DFT results

akimotoite (MgSiO3) (space group R-3), Ca substituting for Mg, 1 in 8 by DFT (r2SCAN) → a-axis length 4.763 Å, cell length c 13.74 Å, average distance from the dopant site to its 6 nearest neighbors 2.224 Å, relative change in volume per atom 2.678 %
orthorhombic Ca3Mg2In2 (space group Immm) by DFT (r2SCAN) → a-axis length 3.805 Å, length of lattice vector b 5.039 Å, cell length c 21.19 Å, ρ_calc 3.257 g/cc, mean distance to the closest neighbouring atom 3.131 Å, shortest interatomic distance d_min 2.928 Å